Simulation summary

bare Si0.5Ge0.5(100), with buckled dimers (p(2×2)), recoil ejection of Ge from the surface, kick 50° from the outward normal at a random open azimuth to the Ge atom, which has 2 Ge-Ge and 1 Ge-Si bonds to the surface and is outermost, 1.22 nm² cell at 0 K by PBEsol on r2SCAN geometries (remark: not checked against measurements) → rigid dissociation energy for loss of neutral Ge (no atoms relaxed) 5.57 eV
polar orthorhombic (Pca21) Hf0.5Zr0.5O2 with Gd on 6.25% of the cation sites and compensating vacancies on 1.56% of the O sites, clamped to the polar phase's (111) plane at +1% biaxial strain, in its own lowest orientation, one quasi-random Hf15Zr15Gd2O63 cell by r2SCAN+rVV10 → average Bader charge of Gd 2.20 e, average Bader charge of Hf 2.73 e, average Bader charge of Zr 2.69 e, average Bader charge of O -1.36 e
intermediate in the gas-phase formation of TaHF4 and Al(CH3)2F from TaF5 and AlH(CH3)2 via ligand exchange, total spin 0, having both the existing and the new bonds by PBE0-D3(BJ)//ωB97X-D3(BJ) (remark: not checked against measurements) → H − H(separated reactants) at 298 K -136.1 kJ/mol
surface reaction CpAl(CH3CH(CH2)CH3)2(ads) → Al(CH3CH(CH2)CH3)2(ads) + Cp(ads) on Al/Sc-terminated Al3Sc(111) by rev-vdW-DF2 (remark: this method missed its lab check) → activation barrier relative to the adsorbed reactant 0.04 eV, saddle-point energy with respect to the gaseous reactant -1.54 eV
polar orthorhombic ZrO2 whose cation sites are 6.25% La and 3.12% Ge, with 1.56% of the O sites vacant to compensate, zero pressure, one Zr29La2GeO63 SQS by r2SCAN+rVV10 → theoretical density 6.004 g/cm^3, effective polar phonon wavenumber 275 cm-1
MoSi2 (C11b structure) with Mo replaced by Cu at the (112)[1-10] STGB, solute coverage of 4.89 nm⁻² by r2SCAN + Landauer transport (remark: this method missed its lab check on pure metals' clean boundaries; the functionals differ widely on the added resistance; may not be converged; sensitive to the cell, as the crystal has few channels) → impurity-induced excess boundary resistance (resistance × area) 15.7 fΩ m², RA product 30.5 fΩ m², average electron reflection coefficient 79.9 %, Landauer conductance per unit area 0.02618 ×10¹⁵ S/m²
near-interfacial C_i defect in the SiO2-on-4H-SiC(11-20) structure, 0.9 Å into the amorphous SiO2 from interface 1, bonded to 1 C + 1 O at charge +2, bonded to 1 O at charge -2, Fermi level at the VBM of 4H-SiC, against graphite by HSE06 hybrid DFT (remark: one site in one model; not checked against measurements) → formation energy (q = +2) 0.34 eV
the reaction CuH* → Cu* + H* on Al-terminated θ-CuAl2(001) by harmonic transition-state theory on rev-vdW-DF2 (remark: this method missed its lab check on barriers; the surface itself rearranges) → lg(k_fwd/s⁻¹) at 200 °C 9.4, lg(k_fwd/s⁻¹) at 300 °C 10.1, lg(k_fwd/s⁻¹) at 400 °C 10.5
hydroxylated α-cristobalite SiO2(101) with 4.9 single silanols per nm², reaction O-AlMe(OiPr)* + H2O → O-Al(OH)(OiPr)* + CH4 (co-reactant's ligand exchange; following O-H* + AlMe2(OiPr) → O-AlMe(OiPr)* + CH4; the grafted Al is bonded to one O and one OH of the surface), surface supercell of 1.63 nm² by r2SCAN+rVV10 → length of the newly formed Al-O bond in the product 1.70 Å
reaction AlH2(hfac)* → AlH(hfac)* + H* on Ru(0001), hfac: hexafluoroacetylacetonate by r2SCAN+rVV10//rev-vdW-DF2 (remark: this method puts whole depositions too far uphill) → reaction energy with each species adsorbed separately -0.33 eV
Ag (Fm-3m), free-standing 1.32 nm diameter [110] nanowire, 23 atoms per repeat, 300 K, current along the wire by r2SCAN meta-GGA (remark: not checked against measurements) → ballistic conductance at E − E_F = -0.2 eV 16.9 G₀, ballistic conductance at E − E_F = -0.1 eV 16.2 G₀, ballistic conductance at E − E_F = +0.1 eV 16.5 G₀, ballistic conductance at E − E_F = +0.2 eV 16.2 G₀
gas-phase reaction WO(NMe2)4 → W(O)H(NMe2)3 + MeN=CH2 by PBE0-D3(BJ) (remark: not checked against measurements) → ΔH_rxn at 298 K 123.8 kJ/mol, ΔS(298 K, 1 bar) for the reaction 182 J/(mol K)
rhombohedral perovskite lanthanum aluminium oxide, hydrogen–hydrogen defect pair (H_{i}–H_{i}), lowest formation energy configuration for each q by DD-r2SCAN (remark: not checked against measurements) → (2+/0) transition level above the valence band 3.82 eV
hydroxylated (-111) surface of monoclinic HfO2 with 2.3 terminal and 2.3 bridging OH groups per nm², surface Hf atom (bonded to 6 O, and to O of the adsorbate; 1.6 Å below the adsorbate-free surface's top heavy atom; one of 2 alike) beside the adsorbed product of the step O-H* + Si(nPr)(OMe)3 → O-Si(nPr)(OMe)2* + MeOH, θ = 0.76 nm⁻² by r2SCAN+rVV10 (remark: the product may have lower forms) → minimum bond distance r_min(Hf–O) 2.03 Å, d_max(Hf–O) 2.22 Å, substrate–adsorbate bond distance d(Hf–O) 2.19 Å
clean Ir(111), surface Ir atom (bonded to 9 Ir, and to Hf of the adsorbate; level with the adsorbate-free surface's top heavy atom) beside intact adsorbed HfI4, θ = 0.98 nm⁻² by RPBE ΔSCF on r2SCAN+rVV10 geometries (remark: its lab check passed, but had no case like this; partly dissociated, with a bond stretched by over 18%; at best metastable, as a reacted form is lower) → Ir 4f7/2 core-level binding energy relative to E_F (calibrated against one experimental peak) 60.51 eV, Ir 4f7/2 BE shift from the substrate signal -0.30 eV
gaseous BCl(OEt), name: chloro(ethoxo)boron by binary-encounter-Bethe (BEB) theory on Hartree-Fock orbitals with an ωB97M-V threshold (remark: not checked against measurements) → total electron-impact ionization cross section Q_ion(10 eV) 0.222 Å², total electron-impact ionization cross section Q_ion(12 eV) 0.440 Å², total electron-impact ionization cross section Q_ion(15 eV) 1.22 Å², total electron-impact ionization cross section Q_ion(20 eV) 3.52 Å², total electron-impact ionization cross section Q_ion(30 eV) 7.17 Å², total electron-impact ionization cross section Q_ion(50 eV) 10.4 Å²
a free-standing (10-10) film of 6 cation layers cut from wurtzite (P63mc) AlN, 2×1 cell, with 4 H2O taken up on each face per 31 Å² cell by r2SCAN+rVV10 (remark: not checked against measurements) → average bond length d_avg in cation layer 1 from the surface (mean of both sides of the slab) 1.817 Å, average bond length d_avg in cation layer 2 from the surface (mean of both sides of the slab) 1.880 Å, average bond length d_avg in cation layer 3 from the surface (mean of both sides of the slab) 1.888 Å
CF3⁺ + GeH + 2e⁻ fragmentation channel of gas-phase GeH(CF3) under electron impact by PBE0-D3(BJ)//ωB97X-D3(BJ) (remark: not checked against measurements) → thermodynamic threshold (T = 0 K) 11.64 eV
aqueous conversion of [Hf(C6H4O2)(OH)4]²⁻ (octahedral, singlet, ligand bound by 2 phenolic O) to [Hf(C6H4O2)(OH)4(H2O)]²⁻ (pentagonal bipyramidal, singlet, ligand bound by 2 phenolic O), balanced by liquid water; ligand, in any protonation state: catecholate by r2SCAN-D4/SMD//B3LYP-D4 with no outer waters (remark: not checked against measurements) → standard Gibbs energy change at 25 °C 27.1 kJ/mol
activated complex in the gas-phase abstraction reaction of SiH2I2 with atomic chlorine that yields SiHI2 and HCl, doublet pathway by ωB97X-D3(BJ) → imag. freq. (abs. value) 448 cm-1, sum of Hirshfeld charges on the atoms of the first reactant -0.01 e, N_α − N_β on the first reactant fragment 0.05
an extra Mo atom in amorphous Si4O5N2, charge 0, mean over cells by PBEsol on r2SCAN geometries (remark: not checked against measurements; a learned potential made the glass; a lower path may be missing) → energy barrier to migrate 10 Å from the most stable site 3.68 eV
the reaction Ti(CH3)Cl3* + SiI3* → Ti(CH3)Cl2* + SiClI3* on Si-terminated C54-TiSi2(111) by harmonic transition-state theory on optB88-vdW//rev-vdW-DF2 (remark: the same calculation in rev-vdW-DF2 missed its lab check on barriers; close to its periodic image, so may depend on the cell's size; further bonds break past the saddle) → log₁₀(k_1/s⁻¹), forward step, per site with θ = 1 for each adsorbed reactant, T = 200 °C -0.5, log₁₀(k_1/s⁻¹), forward step, per site with θ = 1 for each adsorbed reactant, T = 300 °C 1.9, log₁₀(k_1/s⁻¹), forward step, per site with θ = 1 for each adsorbed reactant, T = 400 °C 3.6
step in which adsorbed IrH(CO)3 and adsorbed H react to give adsorbed Ir(CO)3 and adsorbed H2 on Al/Ir-terminated IrAl(110) by rev-vdW-DF2 (remark: this method puts whole depositions too far uphill) → reaction energy with each species adsorbed separately 0.60 eV
gas-phase reaction Hf(vinyl)(OMe)3 → Hf(OMe)3 + vinyl by a collision-limit estimate on ωB97M(2)//PBE0-D3(BJ) (remark: not checked against measurements) → log10 of the upper limit to the high-pressure-limit rate constant (s⁻¹) at 200 °C -19.0, log10 of the upper limit to the high-pressure-limit rate constant (s⁻¹) at 300 °C -12.1, log10 of the upper limit to the high-pressure-limit rate constant (s⁻¹) at 400 °C -7.2
2H-tungsten(IV) sulfide, tellurium substituting for sulfur, chemical potentials referenced to the elemental phases by rev-vdW-DF2 with HSE06 band edges (remark: not converged with the cell's size; not checked against measurements) → formation energy for E_F in the middle of the band gap 1.46 eV, equilibrium charge state for a mid-gap Fermi level 0.00 e
gaseous BMe2Cl, name: chlorodimethylborane by CCSD(T)//ωB97X-D3(BJ) (remark: not checked against measurements; the ion is at best metastable) → adiabatic electron affinity EA_ad -0.39 eV, VDE (anion) 0.40 eV
amorphous InGaZnO4 of low density (5.24 g/cm³), O atom (bonded to 1 Ga and 2 Zn; 2.84 Å from the defect) at an O vacancy holding one H (charge -1; as H on metal; the missing O was bonded to 2 Ga and 1 Zn; nearest metals Ga at 2.0 Å, Ga at 2.2 Å, In at 2.6 Å, Zn at 2.6 Å and Ga at 3.3 Å) by LAK on r2SCAN geometries (remark: such values missed their lab check; a learned potential made the glass; it may ionize in a larger cell; metals trap two of the electrons, and in HSE06 such forms are almost never as stable as charge +1) → oxygen-17 quadrupolar coupling C_Q 4.38 MHz
elemental tin (Sn) (I41/amd, #141), shear displacement of 1/2[1-11] across the (110) slip plane by LDA on r2SCAN geometries (remark: not checked against measurements) → unstable SFE with out-of-plane relaxation only 597 mJ/m²
amorphous mixed oxide of indium, gallium and zinc in the atomic proportions 1:1:2, O atom (bonded to 2 In and 2 Zn; 2.62 Å from the defect) at an O vacancy holding two H (charge +2; as one H on metal and a hydroxyl; the missing O was bonded to 3 In and 1 Zn; nearest metals Zn at 1.9 Å, In at 2.0 Å, In at 2.3 Å, In at 2.9 Å and Zn at 3.7 Å) by HSE06 on r2SCAN geometries (remark: such values missed their lab check; a learned potential made the glass) → oxygen-17 quadrupolar coupling C_Q 2.85 MHz
Au (Fm-3m), free-standing 0.48 nm thick (111) film, 2 atomic layers, 300 K, current along [1-21] by PBEsol on rescaled r2SCAN geometries (remark: not checked against measurements) → width-normalized ballistic conductance at ΔE_F = -0.2 eV 5.31 G₀/nm, width-normalized ballistic conductance at ΔE_F = -0.1 eV 5.62 G₀/nm, width-normalized ballistic conductance at ΔE_F = +0.1 eV 5.79 G₀/nm, width-normalized ballistic conductance at ΔE_F = +0.2 eV 5.62 G₀/nm
HBr adsorbed on the clean Mo(110) surface, molecular adsorbate, areal density 0.89 nm⁻² by rev-vdW-DF2 (remark: at best metastable, as a reacted form is lower in r2SCAN+rVV10) → closest bonding distance of adsorbate Br to surface Mo 2.73 Å
transition state of the gas-phase ligand metathesis of RhCl(CO)2 with Si2H6 yielding RhH(CO)2 and SiH3SiH2Cl, elementary reaction 2 of 2 in the spin-singlet route by ωB97X-D3(BJ) → distance between the Si and Cl atoms that become bonded in the reaction 2.25 Å, Mayer bond order (MBO) of the Si–Cl bond created during the reaction 0.74